DFT results

PBE0-D3(BJ)//ωB97X-D3(BJ) gives gaseous MnCp(C2Me2)(CO)⁺ (doublet, cation of: (2-butyne)(carbonyl)(cyclopentadienyl)manganese) (remark: a ground state's spin is unsure) an electronic spin-state splitting E(S=5/2) − E(S=1/2) of 0.01 eV and an electronic energy of the quartet relative to the doublet of -0.02 eV.